crystal, space group, case, theory, result
Pt4Pd3(010) slab, Immm, 9.8 Å film, v2-sregTM, workfunction 5.48 eV
Ba3Zn2P4, C2/m, "(010) surface, 8.6 Å film", DFT-r2SCAN, average nearest-neighbor distance 2.562 Å; height difference between the highest and lowest nuclei in the film 6.595 Å; shortest interatomic distance 2.174 Å
Ag6GeSO8, I4_1/amd, "tungsten atom occupying a silver lattice site (5-fold site), 1 in 12", PBEsol+SOC, total spin moment per cell 0.966 Bohr magnetons; largest atomic spin magnetic moment 0.444 Bohr magnetons; highest atom-resolved orbital moment m_L in absolute value 0.016 Bohr magnetons
MgY8S4, C2/m, "neutral antisite magnesium on the yttrium sublattice (site 1 of 2), 26-atom cell, from the pure elements", PET-MAD-S 1.6 (machine-learned potential), ΔE_f 1.24 eV